| compound | system | method | remark | log10 of the rate of passage through the TS in s⁻¹ per free site from the gas-phase reactant at 1 Torr and 25 °C | log10 of the rate of passage through the TS in s⁻¹ per free site from the gas-phase reactant at 1 Torr and 250 °C | log10 of the rate of passage through the TS in s⁻¹ per free site from the gas-phase reactant at 1 Torr and 600 °C |
|---|---|---|---|---|---|---|
| Si(110), with one H on each top Si atom | etch step (*Si)(*SiH)2SiH + HF(g) → (*SiH)2SiHF + *SiH (HF breaking the Si-Si back bond), 1.25 nm² cell | transition-state theory on RPBE//r2SCAN+rVV10 | r2SCAN+rVV10 missed its lab check on barriers | -29.5 | -15.4 | -7.8 |